[r2SCAN+D3(BJ)] monoclinic HfTiSnS6 (hafnium titanium tin sulfide) (Cm), freestanding sheet, 3L: hole mass (harmonic mean over directions) = 0.481 m_e
[HLE17] triclinic MgGaAlSe2TeS (P1) (remark: doubtful): hole mass (harmonic mean over directions) = 1.647 m_e
[GGA-PBEsol] hexagonal LuScO3 (lutetium scandium oxide) (P63/mmc): hole mass (harmonic mean over directions) = 0.888 m_e, shear modulus (Hill average) = 72.87 GPa, Young's modulus (Hill average) = 191.1 GPa, elastic constant C11 = 274.5 GPa, elastic constant C12 = 146.4 GPa
[HSE] tetragonal ZrSnO4 (zirconium tin oxide) (I41md): hole mass (harmonic mean over directions) = 1.716 m_e, energy of mixing from SnO2 and ZrO2 in the P42/mnm structure = 34.28 meV/atom
[EV93] tetragonal BaMgBiH (barium magnesium bismuth hydride) (P4/nmm): hole mass (harmonic mean over directions) = 0.326 m_e
[vdW-DF2] orthorhombic CsH2AsO4 (Fdd2) (remark: doubtful): hole mass (harmonic mean over directions) = 6.830 m_e
[GGA-PBEsol] monoclinic InGa2AlSe6 (indium gallium aluminum selenide) (C2/c): hole mass (harmonic mean over directions) = 0.349 m_e, shear modulus (Hill average) = 23.87 GPa, Young's modulus (Hill average) = 62.79 GPa, Poisson's ratio (Hill average) = 0.315, longitudinal speed of sound in a polycrystal = 4.077 km/s
[r²SCAN] tetragonal Cs2RhF4Cl2 (I4/mmm): hole mass (harmonic mean over directions) = 2.880 m_e, largest spin moment on one atom = 0.666 μB
[HSE06+D3] trigonal LaH2I (P-3m1), freestanding sheet, 1L (remark: doubtful: two programs disagree under rVV10): hole mass (harmonic mean over directions) = 0.960 m_e
[r²SCAN] monoclinic AlGa7C6 (aluminum gallium carbide) (Pm): hole mass (harmonic mean over directions) = 0.402 m_e, median energy of the optical transitions = 5.154 eV, energy of mixing from Al4C3 and Ga4C3 in the R-3m structure = 5.569 meV/atom
[r2SCAN+D3(BJ)] monoclinic Cd2I3Br (Pm): hole mass (harmonic mean over directions) = 0.831 m_e, energy of mixing from CdBr2 and CdI2 in the R-3m structure = 7.957 meV/atom
[TASK] monoclinic At2Br (C2) (remark: doubtful): hole mass (harmonic mean over directions) = 0.630 m_e